{"formula": "tBuOH adsorbed on amorphous SiO2 with 4.1 OH per nm²", "case": "adsorbed without dissociation, 0.69/nm²", "xc": "rev-vdW-DF2//r²SCAN+rVV10", "remark": "the same calculation in r2SCAN+rVV10 missed its lab check; one small patch, and a learned potential made the glass; the surface is metastable, as it has a lower form", "E_ads (negative for stable adsorption) [eV]": -1.13}